{"formula": "ordered In0.4Ga0.6P", "sg": "Cm", "case": "under uniaxial strain of -2.4% in the [010] direction", "xc": "SevenNet-0+D3(BJ) (machine-learned potential)", "energy relative to the unstrained structure [meV per atom]": 2.978, "tension-positive uniaxial stress [GPa]": -1.790}